First-principles data

Crystal	Symmetry	Case	Method	Remark	Result
Mg1 O3 V1	Cmcm, orthorhombic	ruthenium substitutional on vanadium (Ru(V)), 1 in 6	vdW-DF	-	net spin magnetic moment per cell 7 μ_B; max. atomic spin moment ms 1.334 μ_B
Ba1 Cd1 Pb1 Sr1 Te4	P-1, triclinic	-	OFR2	doubtful: it includes the strain energy of another functional's geometry	ΔH_mix relative to SrBa2PbTe4 (P2/m) and SrCd2PbTe4 (P2/m) 54.31 meV per atom
Al8 Ca1 Sr3	R3m, rhombohedral	barium substitutional on strontium (Ba(Sr)) (next to 12 Al, 3 Ca and 1 Sr), 1 in 12	HISS	-	density of states N(E) averaged over approximately EF ± 0.4 eV 0.448 states/eV per atom
In1 N2 Sc1	P3m1, trigonal	(11-20) slab, 8.9 Å film	DFT (PBEsol)	-	electron affinity (EA) 3.55 eV
copper germanium telluride (Cu2GeTe3)	Cc, monoclinic	-	r2SCAN meta-GGA	-	lattice parameter a 7.312 Å; b 12.69 Å; c lattice constant 7.353 Å
diiron silicide (Fe2Si)	P4/mmm, tetragonal	(110) slab, 7.8 Å film	DFT (PBEsol)	-	net spin moment 0.99 μB/atom
Ag15 Pt1	P-6m2, hexagonal	neutral silver self-interstitial (Ag(i)), 32-atom cell	r2SCAN meta-GGA	-	density of states N(E) averaged over approximately EF ± 0.4 eV 0.267 states/eV per atom
Ga7 Pt2 Sc1	I4/mmm, tetragonal	-	DFT (PBEsol)	-	density of states N(E) averaged over approximately EF ± 0.4 eV 0.276 states/eV per atom
SrMg5Ni2	C2/m	-	r2SCAN meta-GGA	doubtful: two programs disagree under PBEsol	b 10.21 Å
In2 N4 Sc1 Y1	P2/m, monoclinic	neutral nitrogen vacancy (V(N)) (next to 3 In, 2 Sc and 1 Y), 32-atom cell, from the pure elements	r²SCAN+D3(BJ)	doubtful: it includes the strain energy of another functional's geometry	formation energy 3.10 eV
Ga2 Ge1 O8 Sc2	C2/m, monoclinic	neutral scandium self-interstitial (Sc(i)), 26-atom cell	GW (G0W0@HSE06)	-	calculated highest occupied to lowest unoccupied eigenvalue gap 1.840 eV
Ir1 Pt2	P-3m1, trigonal	(10-10) slab, 7.2 Å film	PET-OMAD-S (machine-learned potential)	-	γ_surf 2.13 J/m²
Pd1 Pt14 W1	P4/mmm, tetragonal	neutral tungsten-on-platinum antisite defect (W(Pt)) (site 2 of 5), 32-atom cell	HSE06 hybrid DFT	-	density of states N(E) averaged over approximately EF ± 0.4 eV 0.818 states/eV per atom
MgZnS2	I-42d	(110) surface, 9.8 Å film	HSE06 hybrid DFT	-	ionization potential (IP) 6.93 eV
B4 Ca2 Ir5	Fmmm, orthorhombic	neutral iridium vacancy (V(Ir)) (site 3 of 3), 44-atom cell, from the pure elements	r²SCAN+SOC	-	formation energy 3.12 eV
RuB2	Pmmn	Ge substituting for Ru, 1 in 8	r2SCAN meta-GGA	-	density of states N(E) averaged over approximately EF ± 0.4 eV 0.264 states/eV per atom